crystal, space group, functional, result
Ir2Ti, "C2/m, no. 12", DFT-r2SCAN, 3d orbital population per Ti atom (occupied states) 2.8; normalized first moment of the occupied Ti 3d projected density of states about E_F -2.65 eV; 5d orbital population per Ir atom (occupied states) 7.9; normalized first moment of the occupied Ir 5d projected density of states about E_F -3.38 eV
Fe4Y3B4C3, "I4/mmm, no. 139", DFT-r2SCAN, 2p orbital population per C atom (occupied states) 3.3; normalized first moment of the occupied C 2p projected density of states about E_F -3.49 eV
In4Pt3Ba, "P4/mmm, no. 123", DFT-r2SCAN, 5p orbital population per Ba atom (occupied states) 6.0; normalized first moment of the occupied Ba 5p projected density of states about E_F -13.36 eV; 5d orbital population per Pt atom (occupied states) 9.1; normalized first moment of the occupied Pt 5d projected density of states about E_F -3.16 eV; 5s orbital population per In atom (occupied states) 1.2; normalized first moment of the occupied In 5s projected density of states about E_F -5.77 eV
Zr5Si2P2, Cmce, DFT-r2SCAN, 4d orbital population per Zr atom (occupied states) 3.2; normalized first moment of the occupied Zr 4d projected density of states about E_F -2.47 eV; 3p orbital population per Si atom (occupied states) 2.9; normalized first moment of the occupied Si 3p projected density of states about E_F -3.33 eV; 3p orbital population per P atom (occupied states) 3.8; normalized first moment of the occupied P 3p projected density of states about E_F -3.85 eV